First-principles data

InGaZnO₄ (amorphous, quench rate = 3 K/ps), O atom (bonded to 1 In and 2 Ga at 1.86 to 2.20 Å), defect-free, quenched sample 7 by HSE06 on r2SCAN geometries (remark: such values missed their lab check; a learned potential made the glass) => ¹⁷O quadrupolar coupling constant C_Q 5.96 MHz